Calculations on orthorhombic AlGaSSe₂ (Imm2) (periodic 1/1 multilayer) with hybrid DFT (HSE06) yield a mean separation ⟨d⟩ between aluminum and its 4 closest neighbors of 2.376 angstrom.
Calculations on delafossite AgAlO₂ (R-3m) with MACE-MPA-0 (machine-learned potential) yield a heat of formation of -2.09 eV/atom.
With DFT (PBEsol), we obtain for AgAu (Pmma) (1 + 1 superlattice) a B0 of 145 GPa.
Calculations on tetragonal Co₂Ag (I4/mmm) with OFR2 yield a magnetic moment per atom of 1.10 μ_B/atom.
With DFT (r2SCAN), we obtain for rhombohedral Hg₂Cd₂S₂TeSe (R3m) (periodic 1/1 multilayer) a heat of formation of -0.42 eV/atom.
Measurements on BaO (halite type, Fm-3m) find a density of 6.02 g/cm³. With hybrid DFT (HSE06), we obtain for NiAs-type BaO (P6₃/mmc) a unit cell dimension a of 3.782 angstrom, a lattice constant c of 6.595 angstrom, a ρ_calc of 6.234 g/cm3, a mean nearest-neighbour distance of 2.736 angstrom and a mean separation ⟨d⟩ between barium and its 6 closest neighbors of 2.736 angstrom.
Calculations on monoclinic TaMoIr₄Co₂ (C2) (periodic 2/2 multilayer) with DFT (r2SCAN) yield a heat of formation of -0.35 eV/atom.
As measured, CePtSi (I41md) has a = 4.202, c = 14.484 Å (LaPtSi type). Calculations on tetragonal CePtSi (I4₁md) with DFT (r2SCAN) yield a unit cell dimension a of 4.122 angstrom, a lattice constant c of 14.65 angstrom, a ρ_calc of 9.691 g/cm3, a mean nearest-neighbour distance of 2.651 angstrom and a mean separation ⟨d⟩ between platinum and its 3 closest neighbors of 2.411 angstrom.
Calculations on orthorhombic Cr₂FeGa (Immm) with DFT (PBEsol) yield a volume of 11.3 Å³ per atom.
Calculations on hexagonal Mn₂Co₂SiGe (P-6m2) (periodic 1/1 multilayer) with AM05 yield an average DOS within approximately ±0.4 eV of the Fermi level of 0.812 states/eV per atom, a spin polarization near the Fermi level of -15.11 % and a largest single-site spin moment (m_max) of 2.292 Bohr magnetons.
With hybrid DFT (HSE06), we obtain for tetragonal BaCa₂Mg (P4mm) a B0 of 16 GPa.
With DFT (r2SCAN), we obtain for rhombohedral ScInSe₂ (R3m) (remark: doubtful: it includes the strain energy of another functional's geometry) a heat of formation of -1.35 eV/atom.